{"compound": "Au2RuCl6", "space_group": "C2/c", "method": "r²SCAN+rVV10", "D(E_F) [per eV per atom]": 0.30}
{"compound": "PtAl8", "space_group": "I4/mmm", "method": "DFT-r2SCAN", "D(E_F) [per eV per atom]": 0.40}
{"compound": "NbNi4Ru", "space_group": "F-43m", "method": "DFT-r2SCAN", "D(E_F) [per eV per atom]": 1.13}
{"compound": "YPd4Au8", "space_group": "I4/mmm", "method": "DFT-r2SCAN", "D(E_F) [per eV per atom]": 0.30}
{"compound": "Hf3Si", "space_group": "Pm-3n", "method": "DFT-r2SCAN", "D(E_F) [per eV per atom]": 1.09}
{"compound": "YMg2Pt3", "space_group": "P4/mmm", "method": "DFT-r2SCAN", "D(E_F) [per eV per atom]": 0.28}
{"compound": "La2C2F", "space_group": "C2/c", "method": "DFT-r2SCAN", "D(E_F) [per eV per atom]": 0.23}
{"compound": "Ti2NbGe", "space_group": "P4/mmm", "method": "DFT-r2SCAN", "D(E_F) [per eV per atom]": 0.77}
{"compound": "La3Pd7As4", "space_group": "C2/m", "method": "DFT-r2SCAN", "D(E_F) [per eV per atom]": 0.30}
{"compound": "Ni3InSn5", "space_group": "P6/mmm", "method": "DFT-r2SCAN", "D(E_F) [per eV per atom]": 0.62}
{"compound": "Ba7Pt3", "space_group": "P63mc", "method": "DFT-r2SCAN", "D(E_F) [per eV per atom]": 0.65}
{"compound": "CaMgAu", "space_group": "P4/nmm", "method": "DFT-r2SCAN", "D(E_F) [per eV per atom]": 0.55}
{"compound": "Co2NiPdAl4", "space_group": "R-3m", "method": "DFT-r2SCAN", "D(E_F) [per eV per atom]": 0.21}
{"compound": "AgAu3Ga2", "space_group": "C2/c", "method": "DFT-r2SCAN", "D(E_F) [per eV per atom]": 0.28}
{"compound": "Zr2AsN", "space_group": "P63/mmc", "method": "DFT-r2SCAN", "D(E_F) [per eV per atom]": 0.17}
{"compound": "LaNi4Si", "space_group": "Cmmm", "method": "DFT-r2SCAN", "D(E_F) [per eV per atom]": 0.64}